DFT results

According to transition-state theory on HSE06-D3(BJ)//r2SCAN+rVV10, the reaction Si(nBu)(OH)3 → C4H11O3Si* + H* (by O-H scission, opening one of the surface's Si-O bonds; Si(nBu)(OH)3 = butyltrihydroxysilane) on methylated amorphous SiO2 (a model of SiOCH), with 2.8 Si-CH3 and 1.4 OH per nm² (1.45 nm² cell, gas at 10 Pa) (remark: r2SCAN+rVV10 missed its lab check on sticking probabilities; one patch of a glass that a learned potential made; the slab may have a lower form) has a Arrhenius activation energy of the reaction from the adsorbed state (250 °C) of 0.78 eV, a log10 of the rate constant of the reaction from the adsorbed state in s⁻¹ (250 °C) of 4.9, a log10 of the reverse rate constant in s⁻¹ (250 °C) of 1.3 and a log10 of the forward rate per site in s⁻¹, ignoring the reverse reaction (250 °C) of 0.3.
According to RPBE//r2SCAN+rVV10, the reaction C5HF6O2* + H2 → Hhfac + H* at a full inhibitor layer of hexafluoroacetylacetone (enol) (bound by Hhfac → C5HO2F6* + ½ H2; 2.6 per nm²) on clean Mo(110) surface (1.54 nm² supercell) (remark: r2SCAN+rVV10 missed its lab check on layers' densities and losses) has an activation barrier (from the adsorbed state) of 1.23 eV, a transition-state energy (relative to the separated reactants) of 1.24 eV, a largest barrier from a minimum on the path itself of 2.12 eV, a reaction energy (from the separated reactants to the adsorbed products) of 0.31 eV, a reaction energy (from the separated reactants to the separated products) of -0.29 eV and a desorption energy of the gaseous product of -0.59 eV.
At the LAK on r2SCAN geometries level, a Zn atom (bonded to 5 O at 1.93 to 2.31 Å) in amorphous indium gallium zinc oxide with an atomic ratio of In:Ga:Zn = 4:1:1 (defect-free quenched configuration #1) (remark: such values missed their lab check; a learned potential made the glass) shows a quadrupole coupling C_Q of ⁶⁷Zn of -20.7 MHz.
According to r2SCAN-D4//ωB97X-D3(BJ), gaseous ZnCl2(NH3) (name: amminedichlorozinc) (remark: not checked against measurements) has a vertical ionization energy of 10.01 eV, an adiabatic ionization energy of 9.68 eV, a vertical electron affinity of 0.26 eV, an adiabatic electron affinity of 0.54 eV and an anion vertical detachment energy of 1.86 eV.